Calculated properties

[r2SCAN meta-GGA] Rb2NaInBr4 (P2/m): lowest optical-branch frequency at the BZ center (negative for an imaginary mode) = 26.03 cm-1, average high-frequency dielectric constant = 3.046, isotropically averaged refractive index n(λ → ∞) = 1.745
[r2SCAN meta-GGA] Pb2Ti3O8 (C2/m), under biaxial strain of +0.5% in the (010) plane: lowest optical-branch frequency at the BZ center (negative for an imaginary mode) = 70.60 cm-1, average high-frequency dielectric constant = 5.543, isotropically averaged refractive index n(λ → ∞) = 2.354
[EAM (force field)] Ti3Au (P4/mmm), under biaxial strain of +2% in the (001) plane (remark: doubtful: it relaxed to a cell whose proportions differ from the given one's by over 8%): lowest optical-branch frequency at the BZ center (negative for an imaginary mode) = 85.64 cm-1
[r²SCAN+D4] Al3BN4 (P-43m): lowest optical-branch frequency at the BZ center (negative for an imaginary mode) = 352.2 cm-1, average high-frequency dielectric constant = 4.478, isotropically averaged refractive index n(λ → ∞) = 2.116, birefringence (ne − no) = 0.000
[DFT (PBEsol)] rhombohedral tin telluride (remark: doubtful: the cell may not be fully relaxed): lowest optical-branch frequency at the BZ center (negative for an imaginary mode) = 33.22 cm-1, mean linear expansion coefficient α at room temperature = 17.74 10⁻⁶/K, average Grüneisen parameter at room temperature = 1.824 [lab value: SnTe (cubic, Fm-3m): linear thermal expansion coefficient 21 10⁻⁶/K (270 K)]
[rVV10] SnSb2Te4 (R-3m), under biaxial strain of +1.2% in the (0001) plane: lowest optical-branch frequency at the BZ center (negative for an imaginary mode) = 24.13 cm-1
[DFT (PBEsol)] Mn2OSe (I-42d) (remark: not the ground state): lowest optical-branch frequency at the BZ center (negative for an imaginary mode) = 66.45 cm-1
[DFT (PBEsol)] PbZn3Se2Te2 (Amm2), on the lattice of PbCd3Se2Te2: lowest optical-branch frequency at the BZ center (negative for an imaginary mode) = -44.11 cm-1
[r2SCAN meta-GGA] Cd3Zn3S2Se4 (P3m1), uniaxial [1-100] strain of +1.6%: lowest optical-branch frequency at the BZ center (negative for an imaginary mode) = 24.33 cm-1
[r2SCAN meta-GGA] In3GaAsSb3 (R3m), in the unit cell of In3GaPSb3: lowest optical-branch frequency at the BZ center (negative for an imaginary mode) = 28.94 cm-1
[SevenNet-l3i5 (machine-learned potential)] ZrTiNb2N4 (Pmmm): lowest optical-branch frequency at the BZ center (negative for an imaginary mode) = 72.77 cm-1
[DFT (PBEsol)] CdZnAl4O8 (F-43m): lowest optical-branch frequency at the BZ center (negative for an imaginary mode) = 154.2 cm-1, average high-frequency dielectric constant = 3.623, isotropically averaged refractive index n(λ → ∞) = 1.903, birefringence (ne − no) = 0.000